First-principles data

formula	space group	method	shear modulus [GPa]	Young's modulus (Y) [GPa]	Poisson's ratio (μ)	theoretical density [g cm⁻³]	incompressibility K [GPa]	universal elastic anisotropy (AU)
Bi3ScO6	R-3	r²SCAN	35.5	91.9	0.29	7.95	73.9	0.13
La3Pt2Cu2Si4	Immm	r²SCAN	49.7	129	0.30	7.93	103	0.44
Y7Mg2Co2	Imm2	r²SCAN	18.7	49.1	0.31	4.34	43.6	0.15
Zr3NiIr2Zn2In	Amm2	r²SCAN	55.6	149	0.34	10.3	152	1.2
Cu8Ga2Al	C2/m	r²SCAN	47.1	127	0.35	8.33	146	3.5
Cu5Mn2(PO4)4(OH)2	P-1	r2SCAN+U	47.0	123	0.31	4.26	106	0.64
Ba3Sr2In2	R-3m	r²SCAN	9.8	25.0	0.28	4.49	18.8	0.25
K7BaLu2B15O30	R32	r²SCAN	15.6	43.1	0.38	3.07	58.5	13